crystal & symmetry & theory & computed band gap [eV] \\
\hline
TlSe-type In0.5Ga0.5Te & I4/mcm & DFT-r2SCAN & 0.1 \\